First-principles data

* bare amorphous HfO2 surface, reaction [C4H9S]* + Ru(tmm)(CO)3 → [C4H9S]Ru(tmm)(CO)2* + CO (Ru(tmm)(CO)3 = tricarbonyl(trimethylenemethane)ruthenium) at a full inhibitor layer of butanethiol (bound by BuSH → C4H9S* + H*; 0.8 per nm²), 1.19 nm² cell: HSE06-D3(BJ)//r2SCAN+rVV10 (remark: not checked against measurements; one patch of a glass that a learned potential made) reaction energy (from the separated reactants to the adsorbed products) -0.59 eV, reaction energy (from the separated reactants to the separated products) -0.28 eV
* amorphous Al2O3 with 7.2 OH per nm², reaction [C8H17O3P]H* + MoO2Cl2 → [C8H17O3P]MoO2Cl* + HCl at a full inhibitor layer of octylphosphonic acid (bound by OctPO3H2 → OctPO3H2*; 4.5 per nm²), 1.11 nm² cell, gas at 10 Pa: transition-state theory on ωB97M-V//r2SCAN+rVV10 (remark: not checked against measurements; from a constrained structure, not a true saddle; one patch of a glass that a learned potential made; the constraint may raise the top; the products lie above the transition state; the reference layer relaxed to a lower form; the slab has a lower form; with estimated vibrations) Arrhenius activation energy of the reaction from the adsorbed state (400 °C) 1.18 eV, log10 of the rate constant of the reaction from the adsorbed state in s⁻¹ (400 °C) 3.5, log10 of the reaction probability per collision (400 °C) -10.7
* bare TiC(100), reaction C4H9S* → C4H9* + S* at a full inhibitor layer of butanethiol (bound by BuSH → C4H9S* + H*; 2.5 per nm²), 1.21 nm² cell: transition-state theory on rev-vdW-DF2//r2SCAN+rVV10 (remark: r2SCAN+rVV10 missed its lab check on layers' densities and losses; with estimated vibrations) log10 of the rate constant of the forward reaction in s⁻¹ (250 °C) 8.8
* amorphous Si3N4 with 4.3 NH2 and 4.3 NH per nm², carrying the product of Ru(PhEt)(Et-chd) → Ru(PhEt)* + Et-chd, reaction Ru(PhEt)* + H2 → RuH(PhEt·H)*, 1.16 nm² cell, gas at 10 Pa: transition-state theory on optB88-vdW//r2SCAN+rVV10 (remark: not checked against measurements; a lower path may exist; a spin crossing wasn't calculated; includes a rearrangement of the surface; its edge-sharing tetrahedra may be unusually reactive; its electronic state is in doubt; one patch of a glass that a learned potential made; the path runs on past a lower product; the precursor's own reaction is doubtful; the product can fall back, so it assumes a further step that takes 1 s; the reference surface relaxed to a lower form; the slab has a lower form; the surface rearranged as it relaxed) log10 of the net rate per site in s⁻¹, ignoring competing reactions (150 °C) -8.4, log10 of the net rate per site in s⁻¹, ignoring competing reactions (250 °C) -6.7, log10 of the net rate per site in s⁻¹, ignoring competing reactions (350 °C) -5.6, log10 of the net rate per site in s⁻¹, ignoring competing reactions (450 °C) -5.4
* bare TiN(100), reaction [C6H6N]* + Mo(cht)(CO)3 → [C6H6N]Mo(cht)(CO)2* + CO (Mo(cht)(CO)3 = tricarbonyl(cycloheptatriene)molybdenum) at a full inhibitor layer of aniline (bound by aniline → C6H6N* + ½ H2; 4.5 per nm²), 1.78 nm² cell: r2SCAN+rVV10 (remark: not checked against measurements; from a constrained structure, not a true saddle) transition-state energy (relative to the separated reactants) 4.56 eV, activation barrier (from the adsorbed state) 5.08 eV
* amorphous SiO2 surface with an OH density of 4.1 nm⁻², reaction [C8H18O3P]* + Mo(CO)6 → [C8H18O3P]Mo(CO)5* + CO at a full inhibitor layer of octylphosphonic acid (bound by OctPO3H2 + OH* → PC8H18O3* + H2O; 4.1 per nm²), 1.45 nm² cell, gas at 10 Pa: transition-state theory on r2SCAN+rVV10 (remark: not checked against measurements; a higher saddle may lie on the way; one patch of a glass that a learned potential made; the slab has a lower form; with estimated vibrations) Arrhenius activation energy of the reaction from the adsorbed state (250 °C) 3.14 eV, log10 of the prefactor of the reaction from the adsorbed state in s⁻¹ (250 °C) 12.1, log10 of the rate constant of the reaction from the adsorbed state in s⁻¹ (250 °C) -18.1, log10 of the reverse rate constant in s⁻¹ (250 °C) 12.5, log10 of the reaction probability per collision (250 °C) -30.8
* (0001) face of ruthenium with atomic oxygen adsorbed in one of every four hcp hollows (2×2 periodicity), bis(ethylcyclopentadienyl)ruthenium adsorbed on a full inhibitor layer of aniline (bound by aniline → C6H6N* + ½ H2; 4.0 per nm²), less one molecule per cell,, 1.76 nm² cell: r2SCAN+rVV10 (remark: not checked against measurements) molecular adsorption energy (negative if bound) -0.87 eV
* bare copper(111), TiI4 adsorbed on a full inhibitor layer of butanethiol (bound by BuSH → C4H9S* + ½ H2; 6.1 per nm²), less one molecule per cell,, 1.48 nm² cell: r2SCAN+rVV10 (remark: not checked against measurements) molecular adsorption energy (negative if bound) -0.94 eV
* hydroxylated monoclinic ZrO2(-111), with 4.5 bridging OH per nm², reaction Ru(cymene)(chd) → Ru(cymene)* + chd (Ru(cymene)(chd) = (1,3-cyclohexadiene)(p-cymene)ruthenium), 1.33 nm² cell, gas at 10 Pa: transition-state theory on r2SCAN+rVV10 (remark: this method missed its lab check on sticking probabilities; a higher saddle may lie on the way; a lower path may exist; an approximate top, which may be no true saddle; crowded by its periodic images; other bonds change too) log10 of the net rate per site in s⁻¹, ignoring competing reactions (150 °C) -16.9, log10 of the net rate per site in s⁻¹, ignoring competing reactions (250 °C) -13.8, log10 of the net rate per site in s⁻¹, ignoring competing reactions (350 °C) -11.7, log10 of the net rate per site in s⁻¹, ignoring competing reactions (450 °C) -10.1
* Si0.5Ge0.5(100) with OH on each dimer's Si and H on its Ge, on alternate sides of the row, reaction Ge-H* + MoCl5 → Ge-MoCl4* + HCl, 1.22 nm² cell, gas at 10 Pa: transition-state theory on HSE06-D3(BJ)//r2SCAN+rVV10 (remark: r2SCAN+rVV10 missed its lab check on sticking probabilities; a higher saddle may lie on the way; an unconfirmed saddle; its electronic state is in doubt; one random arrangement of the alloy; with estimated vibrations) log10 of the rate constant of the reaction from the adsorbed state in s⁻¹ (250 °C) 6.0
* wz-CoO(0001) with 5.7 bridging OH nm⁻², as a model of the native oxide on cobalt, reaction MoO2Cl2 → MoO2Cl* + Cl* at a full inhibitor layer of 3-hexyne (bound by hexyne + H* → C6H11*; 2.8 per nm²), less one molecule per cell,, 1.40 nm² cell, gas at 10 Pa: transition-state theory on optB88-vdW//r2SCAN+rVV10 (remark: not checked against measurements; a lower path may exist; a surface atom is drawn up, over an unknown barrier; from a constrained structure, not a true saddle; the rate leaves out the wait in a deeper state, so may be far too fast; the reference layer relaxed to a lower form; the top may be a constrained point on the way into the layer; this method nearly closes the oxide's gap; with estimated vibrations) log10 of the rate constant of the reaction from the adsorbed state in s⁻¹ (400 °C) -1.3
* 0.50 ML O/Mo(110) in the (2×1) phase (3-fold hollow sites), tetrakis(dimethylamido)hafnium adsorbed on a full inhibitor layer of aniline (bound by aniline → C6H6N* + ½ H2; 3.9 per nm²), less one molecule per cell,, 1.82 nm² cell: optB88-vdW//r2SCAN+rVV10 (remark: not checked against measurements) molecular adsorption energy (negative if bound) -1.12 eV
* bare C54 TiSi2(001) surface, reaction C4H9S* + H2 → BuSH + H* at a full inhibitor layer of butanethiol (bound by BuSH → C4H9S* + H*; 5.1 per nm²), 1.57 nm² cell: RPBE//r2SCAN+rVV10 (remark: r2SCAN+rVV10 missed its lab check on layers' densities and losses; the slab has a lower form) reaction energy (from the separated reactants to the adsorbed products) 0.58 eV, reaction energy (from the separated reactants to the separated products) 0.25 eV, desorption energy of the gaseous product -0.33 eV
* bare cubic TaN(100), distorted, reaction Mo(PhEt)2 → C16H19Mo* + H* (by C-H scission, with the H going to the surface's N; Mo(PhEt)2 = bis(ethylbenzene)molybdenum), 1.54 nm² cell: RPBE//r2SCAN+rVV10 (remark: r2SCAN+rVV10 missed its lab check on barriers; a higher saddle may lie on the way; a structure isn't fully relaxed; its electronic state is in doubt; the ideal slab's distortion is peculiar to this cell) transition-state energy (relative to the separated reactants) 1.83 eV
* Cl-passivated Si(100)-2×1 with each dimer atom bonded to one Cl, methoxo(methyl)bis(methylcyclopentadienyl)hafnium adsorbed, 1.18 nm² cell, gas at 10 Pa: transition-state theory on r2SCAN+rVV10 (remark: not checked against measurements) log10 of the equilibrium fractional coverage by the intact molecule, ignoring reactions (250 °C) -9.4
* hydroxyl-covered hexagonal La2O3(0001) (OH coverage 10.0 nm⁻²), bis(ethylcyclopentadienyl)ruthenium adsorbed, 1.20 nm² cell: r2SCAN+rVV10 (remark: the slab has a lower form; the surface has many forms, and lower ones may exist) change in the cell's dipole moment on adsorption (positive if its positive end points outward) 0.10 e Å, zero-point correction to the adsorption energy 0.03 eV, harmonic entropy of adsorption (250 °C, 1 bar) -188 J/(mol K)
* a-TiO2 (4.1 OH/nm²) bearing O-Ru(C6H6)(chd·H)* formed by O-H* + Ru(C6H6)(chd) → O-Ru(C6H6)(chd·H)*, reaction Ru(C6H6)(chd·H)* + H2 → RuH(C6H6)(chd·H)* + H* (with that H on an atom that held the fragment), 1.46 nm² cell: r2SCAN+rVV10 (remark: a product has no bond to the surface, and might desorb; one patch of a glass that a learned potential made; other bonds change too) length of the new H-O bond in the product 0.99 Å, length of the new Ru-H bond in the product 1.60 Å
* bare W(110), reaction HfCl4 → HfCl3* + Cl* at a full inhibitor layer of aniline (bound by aniline → C6H6N* + ½ H2; 2.7 per nm²), 1.48 nm² cell, gas at 10 Pa: transition-state theory on optB88-vdW//r2SCAN+rVV10 (remark: not checked against measurements; from a constrained structure, not a true saddle; the top may be a constrained point on the way into the layer; with estimated vibrations) log10 of the rate constant of the reaction from the adsorbed state in s⁻¹ (250 °C) 12.0
* 4H-SiC(0001), with one OH on each top Si atom, reaction O-H* + Hf(MeCp)2Me(OMe) → O-Hf(MeCp)2Me* + MeOH (Hf(MeCp)2Me(OMe) = methoxo(methyl)bis(methylcyclopentadienyl)hafnium), 0.98 nm² cell, gas at 10 Pa: transition-state theory on optB88-vdW//r2SCAN+rVV10 (remark: r2SCAN+rVV10 missed its lab check on sticking probabilities; on the hexagonally stacked one of this polytype's two terraces; with estimated vibrations) log10 of the rate constant of the reaction from the adsorbed state in s⁻¹ (250 °C) -5.5
* amorphous WO3 with 4.1 OH per nm² (a model of tungsten's native oxide), carrying the product of O-H* + Ru(dmbd)(CO)3 → O-Ru(CO)3(dmbd·H)*, reaction Ru(CO)3(dmbd·H)* + H2 → RuH(CO)3* + dmbd·H2, 1.46 nm² cell: r2SCAN+rVV10 (remark: not checked against measurements; one patch of a glass that a learned potential made) reaction energy (from the separated reactants to the separated products) -0.02 eV
* hydroxylated rutile SnO2(110), with 4.7 terminal OH and 4.7 bridging OH per nm², MoCl5 adsorbed on a full inhibitor layer of (dimethylamino)trimethylsilane (bound by SiMe3(NMe2) + H* → SiC3H9* + C2H7N; 2.3 per nm²), less one molecule per cell,, 1.29 nm² cell: transition-state theory on r2SCAN+rVV10 (remark: not checked against measurements; sensitive to the slab's thickness; with estimated vibrations) Arrhenius activation energy of molecular desorption (400 °C) 1.42 eV, log10 of the prefactor of molecular desorption in s⁻¹ (400 °C) 17.6, log10 of the rate constant of molecular desorption in s⁻¹ (250 °C) 3.8, log10 of the rate constant of molecular desorption in s⁻¹ (400 °C) 6.9, log10 of the rate constant of molecular desorption in s⁻¹ (550 °C) 8.9
* clean CoSi2(111) terminated by a Si-Co-Si trilayer, reaction MoCl5 → MoCl4* + Cl* at a full inhibitor layer of aniline (bound by aniline → C6H6N* + H*; 3.6 per nm²), less one molecule per cell,, 1.10 nm² cell: rev-vdW-DF2//r2SCAN+rVV10 (remark: not checked against measurements) reaction energy (from the separated reactants to the adsorbed products) -2.63 eV
* bare Ir(111), reaction [C4H9S]* + HfCl4 → Cl* + [C4H9S]HfCl3 at a full inhibitor layer of butanethiol (bound by BuSH → C4H9S* + ½ H2; 5.7 per nm²), 1.59 nm² cell, gas at 10 Pa: transition-state theory on rev-vdW-DF2//r2SCAN+rVV10 (remark: not checked against measurements; from a constrained structure, not a true saddle; the top may be a constrained point on the way into the layer; with estimated vibrations) Arrhenius activation energy of the reaction from the adsorbed state (250 °C) 3.02 eV, log10 of the rate constant of the reaction from the adsorbed state in s⁻¹ (250 °C) -16.4, log10 of the reverse rate constant in s⁻¹ (250 °C) -4.9, log10 of the reaction probability per collision (250 °C) -31.8
* a-MoO3 with 4.1 OH/nm² (Mo native oxide model), reaction C4H10O3P* + H2 → BuPO3H2 + H* at a full inhibitor layer of butylphosphonic acid (bound by BuPO3H2 + OH* → PC4H10O3* + H2O; 3.4 per nm²), 1.46 nm² cell, gas at 10 Pa: transition-state theory on HSE06-D3(BJ)//r2SCAN+rVV10 (remark: r2SCAN+rVV10 missed its lab check on layers' densities and losses; an upper limit; from a constrained structure, not a true saddle; one patch of a glass that a learned potential made; the reference surface relaxed to a lower form; with estimated vibrations) log10 of the net rate per site in s⁻¹, ignoring competing reactions (150 °C) -11.9, log10 of the net rate per site in s⁻¹, ignoring competing reactions (250 °C) -8.6, log10 of the net rate per site in s⁻¹, ignoring competing reactions (350 °C) -6.6, log10 of the net rate per site in s⁻¹, ignoring competing reactions (450 °C) -5.1